{"compound": "CaGaO2Cl", "space_group": "C2/m", "method": "r2SCAN+rVV10", "remark": "or more", "m_h* along the heaviest direction [m_0]": 50}
{"compound": "ZrCuCsSe₃", "space_group": "Cmcm, #63", "method": "DFT-r2SCAN", "ε_∞ (r2SCAN)": 8.31}